DFT results

ωB97M-V//ωB97X-D3(BJ) gives the gas-phase dissociation CuCp(CO)⁺ → CuCp⁺ + CO (remark: not checked against measurements) a dissociation energy at 0 K of 1.50 eV.
ωB97M-V//ωB97X-D3(BJ) gives the gas-phase dissociation Mo(C2Me2)(CO)4⁻ → Mo(C2Me2)(CO)3⁻ + CO (C2Me2: 2-butyne) (remark: not checked against measurements) a dissociation energy at 0 K of 0.62 eV.
ωB97M-V//ωB97X-D3(BJ) predicts that the gas-phase dissociation Ir(MeCp)(CO)2⁺ → Ir(CO)2 + MeCp⁺ (remark: not checked against measurements; a ground state's spin is unsure) has a dissociation energy at 0 K of 4.82 eV.
ωB97M-V//ωB97X-D3(BJ) predicts that the gas-phase dissociation TiCl4(CO)⁺ → TiCl3(CO)⁺ + Cl (remark: not checked against measurements) has a dissociation energy at 0 K of 0.97 eV.
ωB97M-V//ωB97X-D3(BJ) gives the gas-phase dissociation SnH(OH)2⁺ → Sn(OH)2⁺ + H (remark: not checked against measurements) a dissociation energy at 0 K of 2.74 eV.
ωB97M-V//ωB97X-D3(BJ) gives the AlCl⁻ + F dissociation channel of isolated AlFCl⁻ (remark: not checked against measurements) a dissociation energy at 0 K of 6.70 eV.
ωB97M-V//ωB97X-D3(BJ) gives the gas-phase dissociation SeHPh⁺ → SePh + H⁺ (remark: not checked against measurements) a dissociation energy at 0 K of 8.35 eV.
ωB97M-V//ωB97X-D3(BJ) gives the gas-phase dissociation AgCl(CNMe)⁻ → AgCl + CNMe⁻ (as loosely held pieces) (CNMe: methyl isocyanide) (remark: not checked against measurements) a dissociation energy at 0 K of 2.34 eV.
ωB97M-V//ωB97X-D3(BJ) predicts that the gas-phase dissociation Te(CF3)2⁺ → Te(CF3)⁺ + CF3 (remark: not checked against measurements) has a dissociation energy at 0 K of 2.08 eV.
ωB97M-V//ωB97X-D3(BJ) predicts that the gas-phase dissociation AsFBr⁻ → AsF⁻ + Br (remark: not checked against measurements; a ground state's spin is unsure) has a dissociation energy at 0 K of 3.21 eV.
ωB97M-V//ωB97X-D3(BJ) predicts that the gas-phase dissociation tBu-dad⁺ → (CH3)3CNCHCHN⁺ (as loosely held pieces) + tBu (parent molecule: 1,4-di-tert-butyl-1,4-diazabutadiene) (remark: not checked against measurements; the ion is at best metastable) has a dissociation energy at 0 K of 0.73 eV.
ωB97M-V//ωB97X-D3(BJ) gives the gas-phase dissociation ZnMe(OAc)⁻ → ZnMe + OAc⁻ (remark: not checked against measurements; the ion is at best metastable) a dissociation energy at 0 K of 1.34 eV.